First-principles data

Formula  Space group  System  Method  Remark  Result
CoPt₂Cu (11-20)  R3m  8.0-Å-thick slab  AM05  doubtful  degree of spin polarisation around EF -42.37 %
AgAuPdSn (110)  F-43m  18.4-Å-thick slab  HSE06  -  electronic density of states near the Fermi level (within about 0.2 eV) 0.285 states/eV per atom
Sc₅SiTe₅  P-1  P_Te (site 3 of 3), 1 of 15 replaced  r²SCAN  -  ΔE_sub 0.21 eV
Co₄NiCu (11-20)  P3m1  4.9-Å-thick slab  MACE-MPA-0 (machine-learned potential)  -  surface energy per unit area 2.33 J/m^2
Sc₄PdNi₂Zn  R-3m  Mn_Sc (next to 4 Ni, 1 Pd and 3 Zn), 1 of 16 replaced  r2SCAN+rVV10  -  electronic density of states near the Fermi level (within about 0.4 eV) 0.649 states/eV per atom; degree of spin polarisation around EF -0.30 %; net spin magnetisation per cell 4.587 μB; max. atomic spin moment ms 4.154 μB
AmO₂  Fm-3m  N_O, 1 of 16 replaced  HSE06  doubtful: it includes the strain energy of another functional's geometry  ΔE_sub 3.85 eV
Fe₂Ni₇ (0001)  P-31m  18.1-Å-thick slab  r2SCAN+rVV10  -  electronic density of states near the Fermi level (within about 0.2 eV) 0.844 states/eV per atom; degree of spin polarisation around EF -66.40 %; max. atomic spin moment ms 3.024 μB
In₃SbS₆ (010)  P2₁/m  7.7-Å-thick slab  LDA  -  ionisation energy 6.15 eV
Ta₂Nb  I4/mmm  Oᵢ⁰, simulation box of 27 atoms  BEEF-vdW  -  electronic density of states near the Fermi level (within about 0.4 eV) 1.152 states/eV per atom
NpSbSe  P4/nmm  Nᵢ⁰, simulation box of 24 atoms  PBEsol  -  max. displacement of host atoms 0.404 Å
Cu₃NiO₄  Fmmm  -  r2SCAN+rVV10  -  electronic density of states near the Fermi level (within about 0.4 eV) 0.225 states/eV per atom; degree of spin polarisation around EF 0.13 %; max. atomic spin moment ms 0.643 μB; formation energy referenced to the P42/mmc phases of CuO and NiO -35.34 meV/atom
BeO  Pm-3n  V_O⁰, in the oxygen-rich limit, using a cell of 48 atoms  PBEsol+D3(BJ)  doubtful: it includes the strain energy of another functional's geometry  formation enthalpy 7.16 eV